Computed values

Task: estimate the r2SCAN result for the (001) surface of NdBi15SbOSe10 in Pm.
Answer: r2SCAN E_ads(H2O, molecular) -0.11 eV

Q: What does r2SCAN give for the (100) BaCa2O7Ru2 surface in Cmc2_1, No. 36?
A: The r2SCAN E_ads(H2O, molecular) is -1.13 eV.

Task: estimate the r2SCAN result for the (001) surface of PbZn4SnO4 in P1.
Answer: r2SCAN E_ads(H2O, molecular) -0.70 eV

Task: estimate the r2SCAN result for the (0001) surface of Zr3Sn2C2 in R-3m.
Answer: r2SCAN E_ads(H2O, molecular) -0.20 eV